Simulation summary

HSE06 hybrid DFT predicts that V6PtSi [Pm-3] has a calculated VBM–CBM gap of 0.00 eV.
PBEsol+DMFT gives Co3Fe2 [I4/mmm, #139] a calculated VBM–CBM gap of 0.00 eV.
r2SCAN+D3(BJ) gives TlHSe [P-1, #2] a calculated VBM–CBM gap of 0.75 eV.
M06-SX predicts that Hg3CdSe2Te2 [R3m] has a calculated VBM–CBM gap of 0.00 eV.